crystal & system & functional & remark & result \\
\hline
HCl-mediated Si–N bond cleavage in the Si(NH$_2$)$_3$-N(SiH$_3$)$_2$ cluster model of SiN_x in water & 3 additional explicit water molecules, 1 M preassociated etchant, direct pathway without adduct formation & ωB97M-V/SMD//B3LYP-D4 & this method missed its lab check & electronic complexation energy (reactant complex minus separated reactants) -84.0 kJ/mol; electronic energy of the transition state relative to the separated reactants (Si-Cl forms and Si-N breaks) 2.0 kJ/mol; electronic energy of the product complex relative to the isolated reactants -99.8 kJ/mol \\
the aqueous cleavage of the Si-O bond of Si(OH)F2-OH by H3PO4 & 3 further explicit waters, etchant at 1 mol/L, associative path & ωB97M-V/SMD//B3LYP-D4 & this method missed its lab check & electronic complexation energy (reactant complex minus separated reactants) -53.1 kJ/mol; electronic energy of the first transition state (Si-O bond formation) relative to the separated reactants -37.3 kJ/mol; electronic energy of the first intermediate (adduct) relative to the separated reactants -52.1 kJ/mol; ΔE(TS2, H transfer) relative to separated reactants -31.2 kJ/mol; electronic energy of the second intermediate (adduct) relative to the isolated reactants -44.8 kJ/mol; electronic energy of adduct INT3 minus the sum of the electronic energies of the isolated reactants -44.6 kJ/mol \\
silicon nitride wet-etch step in which aqueous F⁻ with NH$_4$⁺ breaks the Si-N bond of the model cluster Si(NHSiH$_3$)$_3$-NH$_2$ & 3 additional explicit water molecules, 1 M preassociated etchant, associative pathway & ωB97M-V/SMD//B3LYP-D4 & this method missed its lab check & electronic complexation energy (reactant complex minus separated reactants) -38.6 kJ/mol; electronic energy of the first transition state (Si-F bond formation) relative to the separated reactants -18.7 kJ/mol; electronic energy change on forming the intermediate adduct from the isolated reactants -86.9 kJ/mol; E$_{el}$(TS2, Si–N cleavage) − E$_{el}$(separated reactants) -48.2 kJ/mol; electronic energy of the product complex relative to the isolated reactants -91.9 kJ/mol \\
hydrolytic cleavage of the silicon–oxygen bond of the SiO$_2$ model compound Si(OH)$_3$-OSi(OH)$_3$ facilitated by aqueous H$_2$SO$_4$ & 3 additional explicit water molecules, 1 M preassociated etchant, associative pathway & ωB97M-V/SMD//B3LYP-D4 & this method missed its lab check & electronic complexation energy (reactant complex minus separated reactants) -70.6 kJ/mol; electronic energy of the first transition state (Si-O bond formation) relative to the separated reactants -20.2 kJ/mol; electronic energy of the first intermediate (adduct) relative to the separated reactants -22.9 kJ/mol; ΔE(TS2, H transfer) relative to separated reactants 7.7 kJ/mol; electronic energy of the second intermediate (adduct) relative to the isolated reactants -1.0 kJ/mol; ΔE$_{el}$(TS3, Si–O cleavage + H transfer) vs. separated reactants 5.8 kJ/mol \\